{"formula": "(100) AgCl2Cs surface", "sg": "No. 129", "case": "7.4 Å thick layer", "xc": "HSEsol", "electron affinity [eV]": 2.50}
{"formula": "(110) CoTi4Zn3 surface", "sg": "No. 123", "case": "8.5 Å thick layer", "xc": "HSEsol", "remark": "doubtful", "vacuum work function [eV]": 4.11}
{"formula": "(100) Al2Zr3 surface", "sg": "No. 136", "case": "15.2 Å thick layer", "xc": "PBEsol", "vacuum work function [eV]": 3.66}
{"formula": "NbRh", "sg": "Pmma", "case": "(110) surface, 6.5 Å film", "xc": "PBEsol", "surface energy σ [J/m^2]": 2.84}
{"formula": "Rh7Ru", "sg": "No. 225", "case": "neutral V_Rh (next to 10 Rh and 2 Ru), supercell of 32 atoms", "xc": "SCAN", "DOS within ~0.4 eV of EF [states/eV per atom]": 1.273}
{"formula": "Rb2ScSe4Y", "sg": "No. 10", "case": "Hf_Sc, 1 out of 4", "xc": "sX-LDA", "remark": "doubtful: a missing or small moment may come from starting with too little spin, or none", "theoretical largest energy gap near the Fermi level [eV]": 2.075, "theoretical occupied-unoccupied gap [eV]": 0.000, "total spin magnetic moment of the cell [μB]": 0.000, "maximum local spin moment [μB]": 0.000}
{"formula": "AgAlAu4Mg2", "sg": "No. 166", "case": "neutral V_Mg, supercell of 32 atoms", "xc": "r2SCAN+SOC", "DOS within ~0.4 eV of EF [states/eV per atom]": 0.246}
{"formula": "Si2SSe3", "sg": "Cm", "case": "Sb substituting for Se (site 3 of 3), 1 in 18", "xc": "rVV10", "remark": "doubtful", "theoretical largest energy gap near the Fermi level [eV]": 0.520}
{"formula": "(11-20) NbTaW4 surface", "sg": "No. 164", "case": "6.8 Å thick layer", "xc": "optPBE-vdW", "DOS within ~0.2 eV of EF [states/eV per atom]": 0.939}
{"formula": "(001) Cl3K2Tl surface", "sg": "No. 71", "case": "20.0 Å thick layer", "xc": "PBEsol", "surface energy σ [J/m^2]": 0.26}
{"formula": "(100) HfMoN6Ti4 surface", "sg": "No. 12", "case": "13.6 Å thick layer", "xc": "OFR2", "remark": "doubtful: it includes the strain energy of another functional's geometry", "surface energy σ [J/m^2]": 2.65}
{"formula": "In5Ga3Se5S3", "sg": "P3m1", "case": "N substituting for S (site 1 of 3), 1 in 9", "xc": "HSE06+D3(BJ)", "remark": "doubtful", "theoretical largest energy gap near the Fermi level [eV]": 0.691, "total spin magnetic moment of the cell [μB]": 1, "maximum local spin moment [μB]": 0.403}
{"formula": "TaNbC2", "sg": "P31m", "case": "neutral Ta interstitial, 36-atom cell", "xc": "HSE06", "DOS within ~0.4 eV of EF [states/eV per atom]": 0.380}
{"formula": "Ge2SiSn", "sg": "No. 25", "case": "Pb_Sn (site 3 of 3), 25% Pb doping", "xc": "HSE06", "theoretical occupied-unoccupied gap [eV]": 0.167}
{"formula": "6R-TaSe2", "sg": "R3m", "case": "Cd substituting for Ta (site 1 of 2), 1 in 8", "xc": "SCAN+rVV10", "remark": "doubtful: the cells may differ in a second way, such as a distortion that only some of them made, so their differences needn't come from the stated change", "DOS within ~0.4 eV of EF [states/eV per atom]": 0.451}
{"formula": "BiLa2Pd4Sb3", "sg": "No. 115", "case": "neutral Sb_i, vs. pure elements, 30 atoms/cell", "xc": "r2SCAN", "formation enthalpy [eV]": 1.96}